Simulation summary

Formula	Space group	System	Theory	Result
Bi4V2O11	P2/c	-	DFT (r2SCAN)	electrons per atom (filled shells, Bi 6s) 1.8; band centre from the valence band top (filled shells, Bi 6s) -8.14 eV; electrons per atom (filled shells, Bi 6p) 1.3; band centre from the valence band top (filled shells, Bi 6p) -3.74 eV; electrons per atom (filled shells, V 3d) 2.9; band centre from the valence band top (filled shells, V 3d) -3.69 eV
Rb2AgEuF6	P-1	151Eu Mössbauer spectrum	DFT (r2SCAN)	isomer shift against EuF3 (Eu) 0.9 mm/s